r2SCAN meta-GGA gives TaN (P-62m) (at 2 GPa) a calculated band gap of 0.00 eV. In experiments on TaN (ε, hexagonal, P-62m) at ambient pressure, the band gap is 0 eV (a metal, no gap). DFT (PBEsol) predicts that rhombohedral RbTlSn2Cl6 (R3, no. 146) has an E_form of -1.25 eV/atom. HSE06 hybrid DFT predicts that hexagonal PdNi5 (P-6m2, no. 187) (remark: doubtful) has an average volume per atom of 12.2 A^3/atom. DFT-LDA gives monoclinic GaAlO3 (P2_1/m, no. 11) (at the lattice parameters of ScAlO3) a lowest zone-centre optic mode frequency (negative when imaginary) of 105.3 cm-1. r2SCAN meta-GGA predicts that rhombohedral Ti3Mo3PtAl (R3, no. 146) has a basal-plane ρe-ph at 300 K of 142.1 μΩ cm, a c-axis electron-phonon resistivity at 300 K of 117.8 μΩ cm, an electron-phonon mass enhancement parameter λ of 0.635 and a mean free path of electrons at 300 K of 1.795 nm. r²SCAN0 gives Sc5In3N8 (R-3m) an average volume per atom of 11.7 A^3/atom. HSE06 hybrid DFT predicts that CaYPd6Au4 (Immm) has an E_form of -0.56 eV/atom. r²SCAN+SOC gives trigonal Ge2Si3C3 (P3m1, no. 156) (+1.5% [11-20]/[1-100] shear strain) an electronic DOS in a window of about ±0.2 eV centered on the Fermi energy of 0.207 states/eV per atom, an elastic strain energy of 1.029 meV/atom and a stress in shear of 1.701 GPa. HSE06 hybrid DFT gives Mg4PdTl (I422) (remark: without LO-TO splitting) a highest phonon wavenumber at q = 0 (without LO–TO splitting) of 253 cm-1. r2SCAN meta-GGA predicts that LaPdSi (I41md) (+0.75% uniaxial strain along [110]) has an average volume per atom of 22.5 A^3/atom. HSE06 hybrid DFT predicts that cubic Ti2WCu (Fm-3m, no. 225) has an average volume per atom of 15.0 A^3/atom. PBEsol+D3(BJ) predicts that trigonal InGa3Te3S (P3m1, no. 156) has an electron effective mass m* of 0.11 mₑ. HSE06 hybrid DFT predicts that rhombohedral RhPtO2 (R-3m, no. 166) has a calculated band gap of 0.00 eV. rSCAN gives cubic Ti3SiC (Pm-3m, no. 221) an electronic DOS in a window of about ±0.2 eV centered on the Fermi energy of 0.951 states/eV per atom. MACE-MPA-0 (machine-learned potential) predicts that monoclinic BaCaPtO3 (C2/m, no. 12) (remark: without LO-TO splitting) has a highest phonon wavenumber at q = 0 (without LO–TO splitting) of 562 cm-1. HSE06 hybrid DFT predicts that MgCd3O4 (Pmmm) has an E_form of -1.42 eV/atom. r2SCAN meta-GGA predicts that Ta2CoRu5 (I4/mmm) (at 6 GPa) has an average volume per atom of 13.8 A^3/atom. HSE06 hybrid DFT gives trigonal MgHg2Zn3S6 (P3m1, no. 156) a lowest zone-centre optic mode frequency (negative when imaginary) of 23.15 cm-1. EAM (force field) predicts that tetragonal AlW4 (I4/m, no. 87) has a lowest zone-centre optic mode frequency (negative when imaginary) of 118.2 cm-1. HSE06 hybrid DFT predicts that rhombohedral NaGdSe2 (R-3m, no. 166) (biaxially strained by -1.6% in the (0001) plane) has a calculated band gap of 2.23 eV. rVV10 predicts that rhombohedral AlGaSnI6 (R3, no. 146) (uniaxially strained by +0.5% along [1-100]) has an average volume per atom of 40.5 A^3/atom. AM05 predicts that SrH2CaO2BrCl (Cm) (on the lattice of SrH2PbO2BrCl) has a calculated band gap of 4.37 eV. HSE06 hybrid DFT predicts that TiMo2Ru (I4/mmm) has a calculated band gap of 0.00 eV. DFT (PBEsol) predicts that orthorhombic V5Ni (Cmmm, no. 65) (6 GPa) has an electronic DOS in a window of about ±0.2 eV centered on the Fermi energy of 1.168 states/eV per atom. r2SCAN meta-GGA predicts that BaMgPdCd (R3m) has an average volume per atom of 28.5 A^3/atom. HSE06 hybrid DFT gives tetragonal CaAuSi3 (I4mm, no. 107) a calculated band gap of 0.00 eV. DFT (PBEsol) predicts that PdAl2F6 (Fm-3m) (remark: doubtful: two programs disagree under PBEsol; without LO-TO splitting) has a highest phonon wavenumber at q = 0 (without LO–TO splitting) of 582 cm-1. MACE-MPA-0 (machine-learned potential) gives TaNb2Mn (Immm) a lowest zone-centre optic mode frequency (negative when imaginary) of 124.5 cm-1. MACE-MPA-0 (machine-learned potential) gives MgAg4Sn (F-43m) (on the lattice of MgCu4Sn) (remark: without LO-TO splitting) a highest phonon wavenumber at q = 0 (without LO–TO splitting) of 449 cm-1. DFT (PBEsol) predicts that Sn4PbSi3 (R3m) has an electronic DOS in a window of about ±0.2 eV centered on the Fermi energy of 0.157 states/eV per atom, a G_VRH of 24.27 GPa, an E_Hill of 62.42 GPa, an elastic constant C11 of 81.19 GPa, an elastic constant C12 of 34.18 GPa and an elastic constant C13 of 27.34 GPa. optPBE-vdW gives orthorhombic IrNiCu2 (Pmm2, no. 25) an electronic DOS in a window of about ±0.2 eV centered on the Fermi energy of 1.260 states/eV per atom and an average Fermi velocity of 2.302 10⁵ m/s. r2SCAN meta-GGA gives orthorhombic FrMnBr2Cl (Cmcm, no. 63) (remark: not the ground state) an average volume per atom of 33.0 A^3/atom.